First-principles data

DFT-LDA run on ScCu4P2, (11-20) film, about 8 Å thick (on the ordered crystal's own axes), with Au for the outermost Cu finished: WF = 5.2 eV
HSEsol run on ZrCuAl(10-10) [P-62m, hexagonal], thickness t = 22.7 Å finished: WF = 3.5 eV
HISS run on body-centered cubic V(10-11), thickness t = 10.2 Å finished: WF = 5.0 eV; vs expt.: V (Im-3m): work function 4.44 eV (contact potential)
DFT-LDA run on Ca3Ag3As2Sb(10-10) [P-62m, hexagonal], thickness t = 18.7 Å finished: WF = 2.5 eV
r2SCAN+SOC run on Mo5Ag(110) [C2/m, monoclinic], thickness t = 7.7 Å finished: WF = 3.9 eV
r2SCAN meta-GGA run on Ta4GaGeC2(11-20) [P-6m2, hexagonal], thickness t = 7.9 Å finished: WF = 4.1 eV
MGGAC run on Au2Ga2Sb(0001) [P63/mmc, hexagonal], thickness t = 19.2 Å finished: WF = 4.3 eV
r2SCAN meta-GGA run on La2PdCuO6, (11-20) film, about 8 Å thick, with Se for the outermost O (remark: doubtful: a missing or small moment may come from starting with too little spin, or none) finished: WF = 6.5 eV
DFT (PBEsol) run on ScMn4P2(001) [P42/mnm, tetragonal], thickness t = 9.1 Å (remark: doubtful) finished: WF = 4.4 eV
TM run on Co2AuCuSn4(10-10) [P-3m1, trigonal], thickness t = 10.5 Å finished: WF = 4.3 eV
DFT (PBEsol) run on Ni3Au2CuSn6(10-10) [P-3m1, trigonal], thickness t = 10.6 Å finished: WF = 4.4 eV
r2SCAN meta-GGA run on Fe5Si(10-10) [P-3m1, trigonal], thickness t = 13.6 Å finished: WF = 4.2 eV